First-principles data

| Crystal | Case | Method | Remark | Shift of the vacuum level from the unmodified surface, relative to the potential deep in the slab [eV] |
|---|---|---|---|---|
| initially bare rutile GeO2(110), after adsorbing 8.4 HCl per nm² | 1.07 nm² cell | RPBE//r²SCAN+rVV10 | sensitive to the slab's thickness | 0.45 |